DFT (LDA) predicts that ordered Nb₀.₅Ta₁.₅Ru in Amm2 has a density of states within about 0.4 eV of the Fermi level of 0.818 states/eV per atom.